Formula, System, Theory, Pairing energy (positive if bound) for Fermi energy at mid-gap [eV], Pairing energy (positive if bound) for Fermi energy at the conduction band edge [eV]
monoclinic zirconia, Sr–N defect pair (Sr_Zr–N_O), DFT-HSE06, -0.67, -0.67